HISS gives interstitial hydrogen near the interface between amorphous La2O3 and the underlying amorphous SiO2 (d = 4.2 Å from interface 1 into a-SiO2, bonding: 1 O (q = +1), 1 Si (q = -1)) (remark: one site in one model; a metastable level in HSE06; not converged with the cell's size; its depth differs with its charge; the same calculation in HSE06 missed its lab check) a (+1/0) charge transition level above the VBM of amorphous La2O3 of 4.86 eV.